At the SevenNet-0 (machine-learned potential) level, CdZnSiO4 (space group Imma, no. 74) shows an arithmetic mean of the Voigt and Reuss shear moduli of 58.93 GPa and a Young's modulus (Voigt–Reuss–Hill average) of 155.9 GPa.
At the PBEsol level, Sr3HfTi2O9 (space group P4/mmm, no. 123) ((110) plane strained biaxially by -1.6%) shows a volume per atom of 12.2 A^3/atom.
At the SevenNet-0 (machine-learned potential) level, Mg5CdO6 (space group Cm, no. 8) shows a volume per atom of 12.2 A^3/atom.
According to MACE-MPA-0 (machine-learned potential), HfTiGe2Si2 (space group F222, no. 22) has a lowest zone-center optical phonon frequency (negative if imaginary) of 99.58 1/cm.
At the LDA level, InAu3Se2 (space group Pmmm, no. 47) shows a mass per unit volume of 10.17 g cm⁻³, a mean nearest-neighbour distance of 2.599 Å, an a of 3.691 Å, a b-axis length of 5.298 Å, a cell length c of 7.210 Å and a mean first-shell distance at the Au site of 2.593 Å.
According to MACE-MPA-0 (machine-learned potential), W3MoS4Te4 (space group Pm, no. 6) (remark: doubtful: it includes the strain energy of another functional's geometry) has a formation energy from the elements of -0.40 eV per atom.
According to PBE, Al3P2As (space group P3m1, no. 156) has a mass per unit volume of 2.776 g cm⁻³, a mean nearest-neighbour distance of 2.399 Å, an a of 3.945 Å, a cell length c of 9.667 Å and an average of the 4 shortest interatomic distances from the Al site of 2.417 Å.
At the r²SCAN level, TiRuO4 (space group P-42_1m, no. 113) shows a density of states N(E) averaged over approximately E_F ± 0.4 eV of 0.482 states/eV per atom.
According to PBE, NaMoS3 (space group Pm-3m, no. 221) (pressure: 1.5 GPa) has a volume per atom of 20.9 A^3/atom.
According to r²SCAN+rVV10, 1T-titanium diselenide (space group P-3m1, no. 164) has a density of states N(E) averaged over approximately E_F ± 0.2 eV of 0.197 states/eV per atom and an average Fermi velocity of 3.444 10⁵ m/s.
At the PBE level, Bi2RuFeO6 (space group R3, no. 146) ((0001) plane strained biaxially by -2.4%) (remark: not the ground state) shows a density of states N(E) averaged over approximately E_F ± 0.2 eV of 0.655 states/eV per atom, a maximum atom-resolved spin moment of 3.433 μ_B and a mean in-plane normal stress in the tension-positive convention of -5.180 GPa.
According to PBEsol, CdZn2O3 (space group I-4m2, no. 119) has a volume per atom of 13.2 A^3/atom.
At the HSE06+D3(BJ) level, Mg3ZnSe4 (space group P-43m, no. 215) (at the lattice parameters of ZnCd3Se4) shows a calculated E_gap of 2.79 eV.
According to SevenNet-0+D3(BJ) (machine-learned potential), WSTe (space group P-3m1) (-2.25% biaxial strain in the (0001) plane) has an E_strain of 12.04 meV/atom and a mean in-plane normal stress in the tension-positive convention of -4.702 GPa.
At the PBEsol level, Hf2Zr2TiN5 (space group R-3m) (-0.5% biaxial strain in the (0001) plane) shows a density of states N(E) averaged over approximately E_F ± 0.2 eV of 0.359 states/eV per atom, an E_strain of 0.917 meV/atom and a mean in-plane normal stress in the tension-positive convention of -2.506 GPa.
At the LDA level, GeSn2N4 (space group P2_1/m, no. 11) shows an average of the 4 shortest interatomic distances from the Sn site of 2.014 Å.